First-principles data

Calculations on the Ir₂Co₃Ag(112̄0) surface (space group P3m1, no. 156) (4.0 Å thick film) with HSE06 (remark: doubtful: it includes the strain energy of another functional's geometry) yield an E_surf of 1.97 J/m2.

Calculations on the Sc₄GeO₈(110) surface (space group C2/m, no. 12) (8.9 Å thick film) with SevenNet-0 (machine-learned potential) yield an E_surf of 1.26 J/m2.

Calculations on the FeCo₆Ni₅(001) surface (space group Immm, no. 71) (5.2 Å thick film) with MEAM (force field) yield an E_surf of 2.02 J/m2.

With GAM, we obtain for the In₂Sn₅(100) surface (space group Immm, no. 71) (8.5 Å thick film) (remark: doubtful: it includes the strain energy of another functional's geometry) an E_surf of 0.36 J/m2.

Calculations on the In₂AlNAs₂(100) surface (space group I4̄m2, no. 119) (4.0 Å thick film) with LDA (remark: doubtful: it includes the strain energy of another functional's geometry) yield an E_surf of 0.66 J/m2.

Calculations on the PdCu₅Zn₆(010) surface (space group Cmmm, no. 65) (5.7 Å thick film) with PET-MAD-S 1.6 (machine-learned potential) yield an E_surf of 1.46 J/m2.

Calculations on the Tl₂MnSnTe₄(100) surface (space group I4̄2m, no. 121) (12.6 Å thick film) with HSE06 (remark: not the ground state) yield an E_surf of 0.13 J/m2.

With vdW-DF, we obtain for the Ag₄Cu(110) surface (space group C2/c, no. 15) (8.7 Å thick film) (remark: doubtful: it includes the strain energy of another functional's geometry) an E_surf of 0.90 J/m2.